crystal & symmetry & functional & fractional contribution of intermode tunnelling to κ$_{ph}$ at T = 300 K from the phonon Boltzmann equation in r2SCAN [%] & highest-to-lowest directional ratio of lattice thermal conductivity κ$_l$ at 300 K obtained by solving the BTE with r2SCAN force constants & smallest principal value of the lattice thermal conductivity tensor at 300 K from the Boltzmann transport equation with r²SCAN [W/m-K] & r2SCAN BTE mode-averaged phonon linewidth normalized by frequency at 300 K [%] & average κ$_L$ (r2SCAN, 300 K) [W/m-K] \\
\hline
LaBS3 & Pna21 & Boltzmann equation in r2SCAN & 11.00 & 1.88 & 1.14 & 2.30 & 1.64 \\